Computed values

Task: estimate the PBE result for neutral antisite Sb on the Bi sublattice in Y4Bi3Sb (space group Pm-3m, #221) (relative to the pure elements, supercell of 32 atoms).
Answer: defect formation energy -0.5 eV

Q: What does PBEsol give for a neutral B interstitial in 4H-Cu (space group P63/mmc) (36-atom cell, from the pure elements) (remark: doubtful)?
A: The defect formation energy is 1.8 eV.

Q: What does rev-vdW-DF2 give for neutral antisite Pt on the S sublattice (next to 3 Sn) in SnPtS2Se2 (space group P3m1, #156) (relative to the pure elements, supercell of 24 atoms)?
A: The defect formation energy is 1.3 eV.

Task: estimate the r2SCAN result for a neutral Sc-site vacancy in ScGe2SbTe5 (space group P3m1, #156) (relative to the pure elements, supercell of 36 atoms) (remark: doubtful: it includes the strain energy of another functional's geometry).
Answer: defect formation energy 4.9 eV

Q: What does LDA give for a neutral Sn vacancy in ZnSnO3 (space group R32) (40-atom cell, from the pure elements) (remark: doubtful: it includes the strain energy of another functional's geometry)?
A: The defect formation energy is 10.0 eV.

Q: What does MACE-MPA-0 (machine-learned potential) give for a neutral O-site vacancy in alpha-alumina (space group R-3c, #167) (supercell of 40 atoms, under oxygen-rich conditions)?
A: The defect formation energy is 8.0 eV.

Task: estimate the LDA result for a neutral P-site vacancy in NbSiP (space group P4/nmm, #129) (relative to the pure elements, supercell of 24 atoms) (remark: doubtful: it includes the strain energy of another functional's geometry).
Answer: defect formation energy 2.9 eV

Task: estimate the PW91 result for a neutral Zr-site vacancy (6-fold site) in η-Zr4Ru2N (relative to the pure elements, supercell of 28 atoms) (remark: doubtful: it includes the strain energy of another functional's geometry).
Answer: defect formation energy 2.9 eV

Task: estimate the LDA result for a neutral Zn-site vacancy in zinc silicon nitride (ZnSiN2) (space group P3m1, #156) (relative to the pure elements, supercell of 36 atoms).
Answer: defect formation energy 3.6 eV

Q: What does MACE-MPA-0 (machine-learned potential) give for a neutral As vacancy (next to 1 Al and 3 Ga) in CuPt-ordered GaAlAs2 (space group R3m) (64-atom cell, from the pure elements)?
A: The defect formation energy is 3.0 eV.

Q: What does optB88-vdW give for a neutral N vacancy (site 1 of 3) in YSc4N5 (space group Immm) (30-atom cell, from the pure elements) (remark: doubtful: it includes the strain energy of another functional's geometry)?
A: The defect formation energy is 3.9 eV.

Task: estimate the PBEsol result for a neutral Te vacancy in α-GeTe (space group R3m) (32-atom cell, Ge-rich) (remark: doubtful: it includes the strain energy of another functional's geometry).
Answer: defect formation energy 2.4 eV